DFT results

[Ce(OH)3(H2O)4]+ in aqueous media, spin singlet, pentagonal-bipyramidal coordination | ωB97M-V/SMD//B3LYP-D4 with no outer waters | lowest Wiberg bond order from Ce to hydroxide 1.05 | highest Wiberg bond order from Ce to hydroxide 1.10 | lowest Wiberg bond order from Ce to water 0.29 | highest Wiberg bond order from Ce to water 0.31